First-principles data

compound & symmetry & system & theory & result \\
\hline
Y3Si6N11 & P4bm & interstitial Cl & the study of a defect (r²SCAN, against HSE06's band edges, with one trapped carrier's self-interaction removed) & formation energy of the defect with the Fermi level at mid-gap, under growth conditions that favour it 2.98 eV; E$_{f}$(Cl_i) at E$_{F}$ = E$_{VBM}$ + E$_{g}$/2 with μ_Cl at its elemental value 0.54 eV \\
Sr$_{2}$Hf$_{3}$O$_{8}$ & C2/m, no. 12 & Cu interstitial & the study of a defect (r²SCAN, against HSE06's band edges) & formation energy of the defect with the Fermi level at mid-gap, under growth conditions that favour it 1.51 eV; E$_{f}$(Cu_i) at E$_{F}$ = E$_{VBM}$ + E$_{g}$/2 with μ_Cu at its elemental value 1.51 eV \\
MgCdS$_{2}$ & P$\bar{4}$m2, no. 115 & Tl at the Mg position & the study of a defect (r²SCAN, against HSE06's band edges) & formation energy of the defect with the Fermi level at mid-gap, under growth conditions that favour it 0.27 eV \\
willemite (zinc silicate) & - & Mn at the Si position & the study of a defect (r²SCAN, against HSE06's band edges) & formation energy of the defect with the Fermi level at mid-gap, under growth conditions that favour it 1.73 eV \\
Cs2Sn2ICl5 & Amm2 & S on Cl's site & the study of a defect (r²SCAN+rVV10, against HSE06's band edges) & formation energy of the defect with the Fermi level at mid-gap, under growth conditions that favour it -0.14 eV \\
monoclinic praseodymium niobate & - & H interstitial & the study of a defect (r²SCAN+rVV10, against HSE06's band edges) & formation energy of the defect with the Fermi level at mid-gap, under growth conditions that favour it 0.49 eV \\
Ag$_{2}$HgGeTeS$_{3}$ & Cm, no. 8 & Zn interstitial & the study of a defect (r²SCAN+rVV10, against HSE06's band edges) & formation energy of the defect with the Fermi level at mid-gap, under growth conditions that favour it 1.49 eV; interstitial formation energy at mid-gap (elemental reference) 0.02 eV \\
orthorhombic tantalum(V) nitride & - & S interstitial & the study of a defect (r²SCAN, against HSE06's band edges) & formation energy of the defect with the Fermi level at mid-gap, under growth conditions that favour it 2.69 eV; interstitial formation energy at mid-gap (elemental reference) 1.71 eV \\
Ag$_{3}$SbS$_{4}$ & Pmn2$_{1}$, no. 31 & Mg interstitial & the study of a defect (r²SCAN, against HSE06's band edges) & formation energy of the defect with the Fermi level at mid-gap, under growth conditions that favour it 1.77 eV; interstitial formation energy at mid-gap (elemental reference) -1.59 eV \\
BaGa2Sb2 & Pnma & interstitial Zn & the study of a defect (r²SCAN+rVV10, against HSE06's band edges) & formation energy of the defect with the Fermi level at mid-gap, under growth conditions that favour it 1.40 eV; interstitial formation energy at mid-gap (elemental reference) 1.35 eV \\
Ag2InBSe4 & I-4 & interstitial H & the study of a defect (r²SCAN, against HSE06's band edges) & formation energy of the defect with the Fermi level at mid-gap, under growth conditions that favour it 1.49 eV \\
Cu2CdGeSeS3 & Cm & interstitial Cu & the study of a defect (r²SCAN, against HSE06's band edges) & formation energy of the defect with the Fermi level at mid-gap, under growth conditions that favour it 1.46 eV; interstitial formation energy at mid-gap (elemental reference) 1.11 eV \\
MgBeSe$_{2}$ & I$\bar{4}$2d, no. 122 & Ag at the Mg position & the study of a defect (r²SCAN, against HSE06's band edges, with one trapped carrier's self-interaction removed) & formation energy of the defect with the Fermi level at mid-gap, under growth conditions that favour it -0.10 eV \\
zinc-blende indium phosphide & - & Pd at the In position & the study of a defect (r²SCAN+rVV10, against HSE06's band edges) & formation energy of the defect with the Fermi level at mid-gap, under growth conditions that favour it 2.53 eV \\
CuCd2GaSe4 & I-42m & interstitial Na & the study of a defect (r²SCAN+rVV10, against HSE06's band edges) & formation energy of the defect with the Fermi level at mid-gap, under growth conditions that favour it 1.11 eV; interstitial formation energy at mid-gap (elemental reference) -0.68 eV \\
Sn$_{3}$O$_{4}$ (tritin tetroxide) & P2$_{1}$/c, no. 14 & P at the Sn position & the study of a defect (r²SCAN+rVV10, against HSE06's band edges) & formation energy of the defect with the Fermi level at mid-gap, under growth conditions that favour it 1.52 eV \\
LiNbO3-type zinc metastannate & R3c, no. 161 & N interstitial & the study of a defect (r²SCAN, against HSE06's band edges) & formation energy of the defect with the Fermi level at mid-gap, under growth conditions that favour it 5.03 eV; interstitial formation energy at mid-gap (elemental reference) 4.00 eV \\
Sr$_{6}$Si$_{2}$O & P2$_{1}$/c, no. 14 & Cd interstitial & the study of a defect (r²SCAN, against HSE06's band edges) & formation energy of the defect with the Fermi level at mid-gap, under growth conditions that favour it 1.71 eV; interstitial formation energy at mid-gap (elemental reference) 0.99 eV \\
Cu2CdGeTe3Se & Cm & Os on Cu's site & the study of a defect (r²SCAN+rVV10, against HSE06's band edges) & formation energy of the defect with the Fermi level at mid-gap, under growth conditions that favour it 2.92 eV \\
PbS2 & I4/mcm & interstitial Mg & the study of a defect (r²SCAN, against HSE06's band edges) & formation energy of the defect with the Fermi level at mid-gap, under growth conditions that favour it 2.73 eV; interstitial formation energy at mid-gap (elemental reference) -0.62 eV \\
NaBaSn & Imm2, no. 44 & Zn interstitial & the study of a defect (r²SCAN, against HSE06's band edges) & formation energy of the defect with the Fermi level at mid-gap, under growth conditions that favour it 0.31 eV; interstitial formation energy at mid-gap (elemental reference) 0.09 eV \\
Hg$_{2}$Cd$_{3}$SeS$_{4}$ & I$\bar{4}$m2, no. 119 & P at the S position & the study of a defect (r²SCAN+rVV10, against HSE06's band edges, with one trapped carrier's self-interaction removed) & formation energy of the defect with the Fermi level at mid-gap, under growth conditions that favour it 1.50 eV \\
HgCd$_{2}$Se$_{3}$ & Cc, no. 9 & Ge at the Se position & the study of a defect (r²SCAN+rVV10, against HSE06's band edges) & formation energy of the defect with the Fermi level at mid-gap, under growth conditions that favour it 1.71 eV; defect formation energy at mid-gap on the lowest-energy site under the most favorable growth conditions 1.71 eV \\
ZrSnO$_{3}$ & R$\bar{3}$, no. 148 & Mg interstitial & the study of a defect (r²SCAN+rVV10, against HSE06's band edges) & formation energy of the defect with the Fermi level at mid-gap, under growth conditions that favour it 2.42 eV; interstitial formation energy at mid-gap (elemental reference) -0.70 eV \\
diamond cubic silicon & Fd$\bar{3}$m, no. 227 & substitutional Mn & the study of a defect (r²SCAN, against HSE06's band edges) & formation energy of the defect with the Fermi level at mid-gap, under growth conditions that favour it 2.61 eV \\
SiSeS & P21/c & Cr on Si's site & the study of a defect (r²SCAN+rVV10, against HSE06's band edges) & formation energy of the defect with the Fermi level at mid-gap, under growth conditions that favour it 1.43 eV \\
Ag$_{2}$Ga$_{2}$SeS$_{3}$ & C2, no. 5 & Bi at the S position & the study of a defect (r²SCAN, against HSE06's band edges) & formation energy of the defect with the Fermi level at mid-gap, under growth conditions that favour it 1.76 eV; defect formation energy at mid-gap on the lowest-energy site under the most favorable growth conditions 1.74 eV \\
orthorhombic zinc germanium nitride & - & O interstitial & the study of a defect (r²SCAN, against HSE06's band edges) & formation energy of the defect with the Fermi level at mid-gap, under growth conditions that favour it 4.94 eV; interstitial formation energy at mid-gap (elemental reference) 1.67 eV \\
Bi2MoO6 & Aea2 & interstitial Ag & the study of a defect (r²SCAN, against HSE06's band edges) & formation energy of the defect with the Fermi level at mid-gap, under growth conditions that favour it 2.16 eV; interstitial formation energy at mid-gap (elemental reference) 2.16 eV \\
Y$_{2}$Mo$_{3}$O$_{12}$ (yttrium molybdate) & Pba2, no. 32 & Pt at the Y position & the study of a defect (r²SCAN, against HSE06's band edges) & formation energy of the defect with the Fermi level at mid-gap, under growth conditions that favour it 2.16 eV \\
MgCd3O4 & P-43m & interstitial Al & the study of a defect (r²SCAN, against HSE06's band edges) & formation energy of the defect with the Fermi level at mid-gap, under growth conditions that favour it -0.87 eV; interstitial formation energy at mid-gap (elemental reference) -5.52 eV \\
Sb4Se3S3 & Pmc21 & interstitial Br & the study of a defect (r²SCAN+rVV10, against HSE06's band edges) & formation energy of the defect with the Fermi level at mid-gap, under growth conditions that favour it 1.43 eV; interstitial formation energy at mid-gap (elemental reference) 0.35 eV \\